[isotropic Eliashberg theory in PBEsol] insizwaite (PtBi2): superconducting Tc within the isotropic approximation to Eliashberg theory = 0.0 K; vs experimental value: superconducting temperature = 0.15 K (β)
[DFT-r2SCAN] wolframite-type NiMoO4: crystallographic density Dx = 5.76 g cm⁻³, energy above the convex hull of competing phases = -71 meV atom⁻¹, cohesive energy (E_coh) = 5.43 eV/atom
[DFT-r2SCAN] rhombohedral KZr3C2O2 (No. 166): intrinsic resistivity at 300 K = 20.9 μΩ·cm
[DFT-r2SCAN] orthorhombic ScWTcOs (No. 51): crystallographic density Dx = 13.58 g cm⁻³, energy above the convex hull of competing phases = 21 meV atom⁻¹, cohesive energy (E_coh) = 6.90 eV/atom, D(EF) = 0.24 per eV per atom
[r2SCAN, of the electrons alone, at long wavelengths] Li2ZnBr4 (Pmn21): n_max − n_min = 0.015, index of refraction (n) = 1.727
[Boltzmann equation in r2SCAN] tetragonal CuInGe2P4 (No. 82), temperature: 300: r2SCAN direction-averaged lattice thermal conductivity κL at 300 K = 25.7 W/mK
[DFT-r2SCAN] Cs2Hf2TaF15 (P4/m): formation enthalpy = -3.66 eV/atom
[Boltzmann equation in PET-MAD, on a structure that the potential relaxed and DFT didn't] rhombohedral Rb2LiGaF6 (No. 166), temperature: 300: off-diagonal share of the lattice thermal conductivity at 300 K in an MLIP-based BTE calculation = 27 %, 4ph share of the total scattering rate of heat-carrying phonons at 300 K (phonon BTE with an ML potential) = 14 %, thermal-conductivity-weighted median phonon mean free path at 300 K from the BTE with a machine-learning interatomic potential = 11.0 nm
[linear response in r2SCAN] tetragonal Pd2AgH2 (No. 139): electron-phonon coupling strength = 0.24
[DFT-r2SCAN] cubic SrAuAl (No. 198): crystallographic density Dx = 6.50 g cm⁻³, cohesive energy (E_coh) = 3.62 eV/atom, D(EF) = 0.246 per eV per atom
[DFT-r2SCAN] LiTm2PS2 (P-3m1): formation enthalpy = -2.04 eV/atom
[DD-r2SCANH] hexagonal Na2O2 (No. 189): DD-r²SCANH Eg(min. direct) − Eg(fundamental) = 0.47 eV
[DFT-r2SCAN] Rb3TbF6 (R3): formation enthalpy = -3.55 eV/atom
[r2SCAN+rVV10] cubic SnMoO4 (No. 198): mean refractive index change per unit pressure = 41.99 10⁻³ per GPa, maximum stress-optic coefficient = 25.44 per TPa, largest longitudinal-mode acousto-optic figure of merit = 66.6 10⁻¹⁵ s³/kg, Brillouin figure (n⁷p²/ρv)_max = 1169.8 10⁻⁹ m² s/kg
[r2SCAN+rVV10, from the optical spectrum] hexagonal BaCu (No. 194): Drude plasma frequency = 2.88 eV
[DFT-r2SCAN] rhombohedral NaLiSb2Te4 (No. 166): mean atomic volume = 30.2 Å³/atom
[phonons alone in PBEsol, at 300 K] cubic KPt2 (No. 227): 300 K mean free path of conduction electrons = 12.6 nm
[r2SCAN+rVV10] Rb7NaZn2O6 (P-1): mean atomic volume = 20.5 Å³/atom
[PBEsol, quasi-harmonic to first order] Pd3Ga7 (Im-3m): linear thermal expansivity α averaged from 300 K to 1000 K using the PBEsol functional = 12.6 ppm/°C, PBEsol coefficient of linear thermal expansion (CLTE) at 300 K, averaged over the three axes = 12.1 ppm/°C, average Grüneisen parameter at 300 K (PBEsol) = 1.63, PBEsol thermal pressure coefficient at 300 K = 3.92 MPa/K
[r2SCAN+rVV10] K2CrCl6 (I4/mmm) (remark: the magnetic order is undecided): maximum local moment m_max = 2.00 Bohr magnetons, saturation magnetisation μ_0M_s = 0.00 T, modulus of the electron spin polarization P(EF) = 0.0 %, energy gain of the FM state over the most stable alternative spin configuration = -3 meV per magnetic atom
[DD-r2SCANH with spin-orbit coupling] hexagonal NaSnF3 (No. 186): calculated VBM–CBM gap = 7.45 eV
[r2SCAN+rVV10] CsCuMoSe4 (I-4): mean atomic volume = 28.4 Å³/atom
[the learned potential PET-MAD, at its own relaxed structure and not DFT's] orthorhombic SrPdAsP (No. 38): V0 (MLIP-relaxed structure) = 22.89 Å³/atom, MLIP formation energy (MLIP-relaxed structures) = -0.921 eV/atom, MLIP energy above competing phases (MLIP-relaxed structures) = 17 meV atom⁻¹
[r2SCAN, from the Fermi surface] orthorhombic Y3Ru4Zn7 (No. 71): average Drude plasma frequency = 2.90 eV
[r2SCAN+rVV10] tetragonal KAu2Cd3Sb (No. 129): magnetization M = 0.00 μ_B/atom
[derived from a switching path (energies and Berry phases in r2SCAN)] rhombohedral KNaCa2Cl6 (No. 146): ideal switching field normalised to the depolarisation field P/ε0 = 7.40 %, depth of the polar energy minimum normalized to the polarization switching barrier = 100 %
[DFT-r2SCAN] ZnBe4S5 (Cm): magnetization M = 0.00 μ_B/atom
[DFT-r2SCAN] trigonal MoAgZn8 (No. 164): magnetization M = 0.00 μ_B/atom
[DFT-r2SCAN] K2NbO3(OH) (Cm): crystallographic density Dx = 3.65 g cm⁻³, cohesive energy (E_coh) = 4.99 eV/atom
[DFT-r2SCAN] tetragonal KAg2As (No. 129): mean atomic volume = 27.2 Å³/atom
[r2SCAN+rVV10] Cs2Pb3Te3Cl2 (I4/mmm) (remark: without LO-TO splitting): maximum zone-center phonon frequency (no LO-TO splitting) = 148 cm⁻¹
[r2SCAN+rVV10] orthorhombic Li8Sb3 (No. 71): mean atomic volume = 18.7 Å³/atom